[hybrid DFT (HSE06)] InB3NP3 [#6], at 3 GPa: calculated band gap = 0.00 eV
[N12-SX] AlTe [#225]: calculated band gap = 0.00 eV
[hybrid DFT (HSE06)] ZrCdAl2 [#123]: calculated band gap = 0.00 eV
[DFT (r2SCAN)] C4H12I4N2 [P-1], at 6 GPa: calculated band gap = 1.74 eV
[TASK] CdAlNO [#26]: calculated band gap = 1.90 eV
[TM] C6H18B3Cl6N3Pb3 [#161]: calculated band gap = 3.24 eV
[DFT (r2SCAN)] Ga3AlP2As2 [#42], under biaxial strain of +1.5% in the (100) plane, other dimensions fixed: calculated band gap = 1.46 eV
[HSE06+D3(BJ)] Ga7AlTe3Se5 [#156], -0.75% equibiaxial strain in (0001): calculated band gap = 1.40 eV
[HSE06+D3(BJ)] SbS3 [#2]: calculated band gap = 1.40 eV
[HSE12s] Rh2Al3 [#139]: calculated band gap = 0.00 eV
[LDA+SOC] La6UO12 [#148], +1.5% equibiaxial strain in (0001): calculated band gap = 1.91 eV
[HISS+SOC] Nb2Sn3Ge [#43]: calculated band gap = 0.00 eV
[PBEsol+SOC] Ba2IrScO6 [#225] (remark: doubtful): calculated band gap = 0.00 eV
[GW (G₀W₀@PBEsol)] LiBiO3 [#161], constrained to the LiNbO3 lattice: calculated band gap = 1.97 eV; vs experiment: unstrained LiBiO3 (Pccn): optical gap 1.8 eV (diffuse reflectance)
[evGW0@PBEsol] AlBiTe [Pnma]: calculated band gap = 1.49 eV
[hybrid DFT (HSE06)] WAlO4 [#12], under biaxial strain of +2.4% in the (001) plane, other dimensions fixed: calculated band gap = 2.25 eV
[DFT (PBEsol)] Li2RhGa [F-43m], +2.4% biaxial strain in the (001) plane, other dimensions held: calculated band gap = 0.00 eV
[PBEsol+DMFT] Ba2TiRuO6 [#139]: calculated band gap = 0.00 eV
[HISS] Fe2NiSn [#123], constrained to the Ir2NiSn lattice: calculated band gap = 0.00 eV
[optPBE-vdW] BaSb [P63/mmc]: calculated band gap = 0.00 eV
[mBEEF] NbMo3 [#71]: calculated band gap = 0.00 eV
[WC] BaCrPO6 [#149]: calculated band gap = 0.25 eV
[hybrid DFT (HSE06)] Na2SO3 [#14]: calculated band gap = 6.59 eV
[BEEF-vdW] Ag3AuIn8 [P422]: calculated band gap = 0.00 eV
[DD-RSH-CAM] C5H10N10O2 [#2], at 1 GPa: calculated band gap = 7.02 eV
[HSE06+D3] Ga4Al4Se7S [#156], at 3 GPa: calculated band gap = 1.52 eV
[hybrid DFT (HSE06)] Y2ZnSnN4 [#6]: calculated band gap = 1.15 eV
[HSE03] Fe2Ir2Co2GaSi [#115]: calculated band gap = 0.00 eV
[hybrid DFT (HSE06)] Sr3MoSe6 [#12] (remark: doubtful: a missing or small moment may come from starting with too little spin, or none): calculated band gap = 0.00 eV
[SCAN] α-Sn [#227], applied [001]–[110] shear of +3%: calculated band gap = 0.00 eV; vs experiment: unstrained Sn (α (gray tin), Fd-3m): band gap 0.0 eV (zero-gap)
[hybrid DFT (HSE06)] HfMoZr4N6 [#6], +1.2% uniaxial deformation along [001]: calculated band gap = 0.00 eV
[LAK] Fe2TeSeS2 [#6], at 12 GPa: calculated band gap = 0.00 eV